crystal; space group; functional; computed energy band gap [eV]
F6K2Pb; No. 164; r2SCAN; 4.2